{"formula": "the reaction Ti(N(CH3)2)Cl2* → Ti(N(CH3)2)Cl* + Cl* on Si-terminated C54-TiSi2(111)", "xc": "rev-vdW-DF2", "r(Ti···Cl) of the scissile bond in the transition structure [Å]": 3.05, "transition-state imaginary-mode wavenumber with immobile slab atoms, sign dropped [cm⁻¹]": 55, "net Bader charge of the adsorbate at the transition state [e]": -0.58, "zero-point energy correction to the forward activation energy [eV]": -0.01}
{"formula": "elementary step Al(N(CH₃)₂)3* + TiCl₄* → Al(N(CH₃)₂)3Cl* + TiCl₃* over Al₃Ti(110) with Al termination", "xc": "rev-vdW-DF2", "r(Ti···Cl) of the scissile bond in the transition structure [Å]": 3.15, "transition-state Al–Cl distance for the bond being formed [Å]": 2.82, "transition-state imaginary-mode wavenumber with immobile slab atoms, sign dropped [cm⁻¹]": 136, "net Bader charge of the adsorbate at the transition state [e]": -2.22, "zero-point energy correction to the forward activation energy [eV]": 0.00}